Computed values

Bi2Mg2KRb [P4mm, #99] by PET-OMAD-S (machine-learned potential) → bulk elastic modulus 19 GPa
PbSnGa2Au5 [Cm, #8] by PBEsol → bulk elastic modulus 91 GPa
CoW3Mo2Ta6 [Immm, #71] by r2SCAN → bulk elastic modulus 246 GPa
AgAu2SrGe [Imm2, #44] by PBEsol → bulk elastic modulus 80 GPa